DFT results

Formula & Space group & Method & G_Hill [GPa] & Young's modulus (Voigt–Reuss–Hill average) [GPa] & Maximum zone-centre phonon frequency ω_max of the modelled cell [cm^-1] & ΔE_mix vs. Pm Pd3Pt2NiGe3 and Pm Pd3Pt2NiSi3 [meV per atom] & Poisson's ratio (Hill) & Polycrystalline longitudinal elastic wave velocity v_l [km/s] \\
\hline
Pd3Pt2NiSiGe2 & Pm & MACE-MPA-0 (machine-learned potential) & 38.90 & 108.1 & 346.6 & 3.195 & 0.390 & 4.275 \\